{"compound": "ScAl", "space_group": "Pm-3m, no. 221", "system": "calcium diffusion by exchange with a vacancy, occupying the Sc lattice site, associated with a missing Sc atom", "method": "DFT-r2SCAN", "remark": "not checked against measurements; the whole cell distorts, so it may depend on the cell's size; an upper bound; activation energies built on it missed their lab check", "3D migration barrier [eV]": 1.78, "E_saddle,max (solute hops) − E_min (solute–vacancy pair) [eV]": 1.30}
{"compound": "Nb2N", "space_group": "P-31m", "system": "Pt migration by the interstitial mechanism", "method": "PBEsol on r2SCAN geometries", "remark": "not checked against measurements; a lower, disordered structure isn't counted", "activation energy for migration within the (001) plane [eV]": 0.86, "3D migration barrier [eV]": 2.03, "solution energy at the highest saddle point, relative to bulk Pt [eV]": 6.56}
{"compound": "PtAl2", "space_group": "Fm-3m, no. 225", "system": "iridium diffusion by exchange with a vacancy, occupying the Al lattice site, associated with a missing Al atom", "method": "PBEsol on r2SCAN geometries", "remark": "not checked against measurements; activation energies built on it missed their lab check", "3D migration barrier [eV]": 2.18, "E_saddle,max (solute hops) − E_min (solute–vacancy pair) [eV]": 2.18}
{"compound": "ZrSi2", "space_group": "Cmcm, no. 63", "system": "interstitial iridium (Ir_i) diffusion, lattice parameters ordered b > a > c", "method": "RPBE on r2SCAN geometries", "remark": "not checked against measurements", "migration energy along [100] [eV]": 3.10, "upper bound on Em for in-plane migration in (010) [eV]": 3.14, "upper bound on the 3D migration barrier [eV]": 5.63, "solution energy at the highest saddle point, relative to bulk Ir [eV]": 2.12}
{"compound": "MoC", "space_group": "P-6m2, no. 187", "system": "interstitial gold (Au_i) diffusion", "method": "PBEsol on r2SCAN geometries", "remark": "not checked against measurements", "activation energy for migration within the (001) plane [eV]": 2.49, "upper bound on the 3D migration barrier [eV]": 3.84, "solution energy at the highest saddle point, relative to bulk Au [eV]": 13.64, "energy cost of the true interstitial over the most stable form, where it replaces a host atom on its site [eV]": 2.07, "activation energy for migration as a true interstitial, with no stop on a host atom's site [eV]": 4.26}
{"compound": "alpha-Ti", "space_group": "P63/mmc", "system": "Nb migration by the vacancy mechanism, path: the lowest for long-range travel within one plane, on Ti's site, paired with a vacancy of Ti", "method": "RPBE", "migration barrier Em [eV]": 0.47}
{"compound": "IrSi", "space_group": "Pnma, no. 62", "system": "copper diffusion by exchange with a vacancy, substitutional on the Si site, paired with a Si vacancy, b < a < c setting", "method": "RPBE on r2SCAN geometries", "remark": "not checked against measurements; activation energies built on it missed their lab check", "migration energy along [010] [eV]": 0.68, "upper bound on the 3D migration barrier [eV]": 1.54, "E_saddle,max (solute hops) − E_min (solute–vacancy pair) [eV]": 0.34}
{"compound": "diffusion of the interstitial C along the Σ5 (210)[001] symmetric tilt grain boundary in fluorite NiSi2", "method": "DFT-r2SCAN", "remark": "not checked against measurements", "migration barrier along [001] [eV]": 2.32, "migration barrier along [1-20] [eV]": 2.32, "excess migration barrier over bulk for the easiest direction [eV]": 1.76, "migration barrier in the easiest direction minus the bulk's, plus the segregation energy [eV]": -1.13}
{"compound": "TiC", "space_group": "Fm-3m, no. 225", "system": "bismuth diffusion by exchange with a vacancy, occupying the C lattice site, associated with a missing C atom", "method": "PBEsol on r2SCAN geometries", "remark": "not checked against measurements; activation energies built on it missed their lab check", "3D migration barrier [eV]": 3.15, "E_saddle,max (solute hops) − E_min (solute–vacancy pair) [eV]": 1.81}
{"compound": "Ta4N5", "space_group": "I4/m, no. 87", "system": "interstitial ruthenium (Ru_i) diffusion", "method": "HSE06 on r2SCAN geometries", "remark": "not checked against measurements; a lower path may be missing; a hybrid on so coarse a k-mesh is unreliable in a metal", "3D migration barrier [eV]": 4.35}
{"compound": "wurtzite ZnO", "space_group": "P63mc, no. 186", "system": "interstitial platinum (Pt_i) diffusion, path: the lowest for long-range travel within one plane, charge +1", "method": "DFT-HSE06", "remark": "not checked against measurements", "migration barrier Em [eV]": 0.61}
{"compound": "HfC", "space_group": "Fm-3m", "system": "W migration by the vacancy mechanism, on Hf's site, paired with a vacancy of Hf", "method": "DFT-r2SCAN", "remark": "not checked against measurements; a lower path may be missing; activation energies built on it missed their lab check", "3D migration barrier [eV]": 6.12, "E_saddle,max (solute hops) − E_min (solute–vacancy pair) [eV]": 6.12}
{"compound": "BN", "space_group": "F-43m", "system": "Hf migration by the interstitial mechanism, path: the lowest for long-range travel, charge +2", "method": "DFT-PBEsol", "remark": "not checked against measurements", "migration barrier Em [eV]": 3.33, "migration volume ΔVm = ∂Em/∂P [Å^3]": -1.1, "lowest slope of migration energy vs. tensile biaxial strain in the (001) plane among hop orientations [meV/%]": -63, "dE_m/dε for in-plane biaxial strain, (001) plane (ε > 0 in tension, max. over orientations) [meV/%]": 96, "minimum strain derivative of the migration barrier over orientations, uniaxial stress along [110] (tensile strain positive) [meV/%]": -138, "largest (most positive) strain coefficient of the migration energy among orientations, under uniaxial tension along [110] [meV/%]": 84}
{"compound": "TiB2", "space_group": "P6/mmm", "system": "Nb migration by the vacancy mechanism, on Ti's site, paired with a vacancy of Ti", "method": "PBEsol on r2SCAN geometries", "remark": "not checked against measurements; activation energies built on it missed their lab check", "activation energy for migration within the (001) plane [eV]": 7.49, "upper bound on the 3D migration barrier [eV]": 10.69, "E_saddle,max (solute hops) − E_min (solute–vacancy pair) [eV]": 7.49}
{"compound": "IrAl", "space_group": "Pm-3m", "system": "Mg migration by the vacancy mechanism, on Ir's site, paired with a vacancy of Ir", "method": "PBEsol on r2SCAN geometries", "remark": "not checked against measurements; an upper bound; activation energies built on it missed their lab check", "3D migration barrier [eV]": 4.88, "E_saddle,max (solute hops) − E_min (solute–vacancy pair) [eV]": 1.49}
{"compound": "AuAl2", "space_group": "Fm-3m", "system": "Hf migration by the vacancy mechanism, on Al's site, paired with a vacancy of Al", "method": "PBEsol on r2SCAN geometries", "remark": "not checked against measurements; activation energies built on it missed their lab check", "3D migration barrier [eV]": 0.92, "E_saddle,max (solute hops) − E_min (solute–vacancy pair) [eV]": 0.69}
{"compound": "diffusion of the interstitial H along the coincidence interface of Al-terminated θ-CuAl2(001) with O-terminated α-quartz SiO2(0001)", "system": "3:5 heterointerface supercell, azimuthal angle 15°, misfit strain of 3.5% and -0.4% accommodated in SiO2", "method": "DFT-r2SCAN", "remark": "this method missed its lab check; an idealized interface", "migration barrier along [010] [eV]": 1.03, "migration barrier along [-100] [eV]": 1.03, "excess migration barrier over bulk for the easiest direction [eV]": 0.94, "migration barrier in the easiest direction minus the bulk's, plus the segregation energy [eV]": 0.20}
{"compound": "diffusion of the pair of substitutional Cu and a vacancy on Co sites along the Σ11 (113)[1-10] symmetric tilt grain boundary in fluorite CoSi2", "method": "RPBE", "remark": "not checked against measurements; a path might leave an antisite behind; a lower path may exist", "migration barrier along [1-10] [eV]": 3.94, "migration barrier along [33-2] [eV]": 3.94, "excess migration barrier over bulk for the easiest direction [eV]": 1.46, "migration barrier in the easiest direction minus the bulk's, plus the segregation energy [eV]": -0.13}
{"compound": "W", "space_group": "Pm-3n, no. 223", "system": "rhodium diffusion by exchange with a vacancy, occupying the W lattice site, associated with a missing W atom", "method": "optB86b-vdW on r2SCAN geometries", "remark": "not checked against measurements", "3D migration barrier [eV]": 3.11, "E_saddle,max (solute hops) − E_min (solute–vacancy pair) [eV]": 2.80, "binding energy of the solute–vacancy pair (positive values mean binding) [eV]": 0.24}
{"compound": "Au", "space_group": "Fm-3m, no. 225", "system": "copper diffusion by exchange with a vacancy, occupying the Au lattice site, associated with a missing Au atom", "method": "PBEsol on r2SCAN geometries", "remark": "not checked against measurements", "3D migration barrier [eV]": 0.65, "E_saddle,max (solute hops) − E_min (solute–vacancy pair) [eV]": 0.65, "binding energy of the solute–vacancy pair (positive values mean binding) [eV]": 0.02}
{"compound": "Nb4N3", "space_group": "I4/mmm, no. 139", "system": "interstitial cadmium (Cd_i) diffusion", "method": "RPBE on r2SCAN geometries", "remark": "not checked against measurements", "activation energy for migration within the (001) plane [eV]": 2.83, "upper bound on the 3D migration barrier [eV]": 3.75, "solution energy at the highest saddle point, relative to bulk Cd [eV]": 9.84}
{"compound": "NbN", "space_group": "P-6m2, no. 187", "system": "interstitial beryllium (Be_i) diffusion", "method": "optB86b-vdW on r2SCAN geometries", "remark": "not checked against measurements", "activation energy for migration within the (001) plane [eV]": 4.77, "upper bound on the 3D migration barrier [eV]": 5.25, "solution energy at the highest saddle point, relative to bulk Be [eV]": 6.89}
{"compound": "V2AlC", "space_group": "P63/mmc, no. 194", "system": "magnesium diffusion by exchange with a vacancy, occupying the Al lattice site, associated with a missing Al atom", "method": "RPBE on r2SCAN geometries", "remark": "not checked against measurements; activation energies built on it missed their lab check", "activation energy for migration within the (001) plane [eV]": 0.80, "E_saddle,max (solute hops) − E_min (solute–vacancy pair) [eV]": 0.75}
{"compound": "Si vacancy on Si/Ti-terminated C54 TiSi2(100)", "system": "ideal bulk-terminated cut, axes labelled a < b < c", "method": "RPBE", "remark": "the same calculation in r2SCAN missed its lab check on pure metals' adatoms; its lowest form is Si vacancy plus Si on Ti's site plus Ti on Si's site; a lower path may exist; may depend on the cell's size; may not be converged with the cell's size; this ideal face wouldn't be stable in equilibrium", "migration barrier along [0-11] [eV]": 1.26, "hopping barrier along [0-11] measured from the deepest metastable state on the hop path [eV]": 0.68, "relative saddle energy (path ∥ [0-11], unreconstructed defect taken as zero) [eV]": 0.86}
{"compound": "diffusion of the pair of substitutional S and a vacancy on Si sites in bulk tetragonal WSi2", "method": "DFT-PBEsol", "remark": "the same calculation in r2SCAN missed its lab check", "migration activation energy [eV]": 1.22}
{"compound": "RhAl", "space_group": "Pm-3m, no. 221", "system": "V_Rh migration, host-atom diffusion", "method": "RPBE on r2SCAN geometries", "remark": "not checked against measurements; activation energies built on it missed their lab check", "3D migration barrier [eV]": 3.17}
{"compound": "Ni2Si", "space_group": "Pnma, no. 62", "system": "interstitial germanium (Ge_i) diffusion, lattice parameters b < a < c", "method": "DFT-r2SCAN", "remark": "not checked against measurements", "migration energy along [010] [eV]": 1.14, "3D migration barrier [eV]": 1.37, "solution energy at the highest saddle point, relative to bulk Ge [eV]": 5.44, "energy cost of the true interstitial over the most stable form, where it replaces a host atom on its site [eV]": 0.44, "activation energy for migration as a true interstitial, with no stop on a host atom's site [eV]": 0.70}
{"compound": "Ru2Al3", "space_group": "I4/mmm, no. 139", "system": "silver diffusion by exchange with a vacancy, occupying the Al lattice site, associated with a missing Al atom", "method": "RPBE on r2SCAN geometries", "remark": "not checked against measurements; an upper bound; activation energies built on it missed their lab check", "activation energy for migration within the (001) plane [eV]": 1.00, "upper bound on the 3D migration barrier [eV]": 2.42, "E_saddle,max (solute hops) − E_min (solute–vacancy pair) [eV]": 0.11}
{"compound": "ZrB2", "space_group": "P6/mmm, no. 191", "system": "chromium diffusion by exchange with a vacancy, occupying the Zr lattice site, associated with a missing Zr atom", "method": "PBEsol on r2SCAN geometries", "remark": "not checked against measurements; activation energies built on it missed their lab check", "activation energy for migration within the (001) plane [eV]": 5.43, "upper bound on the 3D migration barrier [eV]": 8.30, "E_saddle,max (solute hops) − E_min (solute–vacancy pair) [eV]": 3.90}
{"compound": "Mo2C", "space_group": "Pbcn, no. 60", "system": "interstitial manganese (Mn_i) diffusion, axes a < c < b", "method": "PBEsol on r2SCAN geometries", "remark": "not checked against measurements; a lower path may be missing", "migration energy along [001] [eV]": 1.00, "3D migration barrier [eV]": 1.00, "solution energy at the highest saddle point, relative to bulk Mn [eV]": 4.78}
{"compound": "RhSi", "space_group": "Pnma, no. 62", "system": "germanium diffusion by exchange with a vacancy, substitutional on the Si site, paired with a Si vacancy, b < a < c setting", "method": "DFT-r2SCAN", "remark": "not checked against measurements; activation energies built on it missed their lab check", "migration energy along [010] [eV]": 1.08, "upper bound on the 3D migration barrier [eV]": 2.03, "E_saddle,max (solute hops) − E_min (solute–vacancy pair) [eV]": 1.08}
{"compound": "RuSi", "space_group": "Pm-3m, no. 221", "system": "interstitial tin (Sn_i) diffusion", "method": "optB86b-vdW on r2SCAN geometries", "remark": "not checked against measurements", "3D migration barrier [eV]": 2.78, "solution energy at the highest saddle point, relative to bulk Sn [eV]": 10.66}